crystal, case, method, shortest tin-iridium distance [Å], Bader charge of the Sn solute [e], normal expansion relative to the clean grain boundary [Å]
tin at the symmetric [-111] tilt boundary Σ7 (321) of fcc iridium, "solute in place of Ir, solute density per area 1.21 nm⁻²", r²SCAN, 2.57, 1.14, 0.06